Computed values

When Mg5CuZn4 [P4/mmm] is calculated with DFT-r2SCAN, the 400–700 nm absorption cross section per volume of a sphere in water in the small-particle limit is 8.0 μm²/μm³ and the 700–1350 nm absorption cross section per volume of a sphere in water in the small-particle limit is 1.2 μm²/μm³.
When Ba₂NiRh₃Sn₄ [P4̄m2, #115] is calculated with DFT-r2SCAN, the 400–700 nm absorption cross section per volume of a sphere in water in the small-particle limit is 30 μm²/μm³ and the 700–1350 nm absorption cross section per volume of a sphere in water in the small-particle limit is 6.7 μm²/μm³.